Compound  Space group  System  Functional  Volume [Å³/atom]
monoclinic ordered K0.5Rb0.5LiCdO2  Cm  -  DFT (PBEsol)  14.8
rhombohedral In2YKI6  R3  -  BEEF-vdW  49.6
tetragonal ordered Sn0.5Si0.5O2  I-4  +1.5% (001) biaxial strain  HSE06 hybrid DFT  18.8
tetragonal ZnBa4  I4/m  -  HSE06 hybrid DFT  52.5
Nb3Mo5  Amm2  -  PET-OMat-S (machine-learned potential)  16.6
rhombohedral Zn4Cd3Se7  R3m  +2% (0001) biaxial strain  MACE-MPA-0+D3(BJ) (machine-learned potential)  25.9
tetragonal Pt10RhIr  I4/mmm  pressurized to 1.5 GPa  r2SCAN meta-GGA  15.0
tetragonal TiNbGe  I4/mmm  -  SOGGA11  17.0
orthorhombic HfSc2S4  Cmmm  -  r2SCAN meta-GGA  19.7
tetragonal ZnSnO2  I41/amd  -  SevenNet-0 (machine-learned potential)  13.6
cubic InZnSc  F-43m  -  HSE12s  21.7
YGe3  Cmcm  +1.6% biaxial strain in the (010) plane  MACE-MPA-0 (machine-learned potential)  21.6
cubic Ca4H5F3  P-43m  -  r2SCAN meta-GGA  13.4
tetragonal Rh4Fe3Ge  P4/mmm  pressurized to 8 GPa  HSE06 hybrid DFT  13.1
trigonal ordered Zr0.5Hf1.5AlC  P3m1  -  r2SCAN meta-GGA  16.8
RuCu5  R32  -  r2SCAN meta-GGA  12.0